formula & symmetry & case & functional & remark & result \\
\hline
monoclinic NaOH & No. 11 & neutral V_H, 24-atom cell, from the pure elements & rSCAN & doubtful: it includes the strain energy of another functional's geometry & E_f 2.7 eV \\
Al6Ge5 & R-3c & Ga substituting for Ge (6-fold site), 1 in 30 & BEEF-vdW & doubtful: it includes the strain energy of another functional's geometry & substitutional energy 0.3 eV \\
As1 In2 Mg4 N8 P1 & No. 6 & - & r2SCAN meta-GGA & - & atomic volume 12 Å3/atom \\
Sn1 Zr2 & No. 194 & (11-20) face, 10.0 Å film & r2SCAN+D3(BJ)-ATM & doubtful & electronic DOS in a window of about ±0.2 eV centered on the Fermi energy 0.647 states/eV per atom \\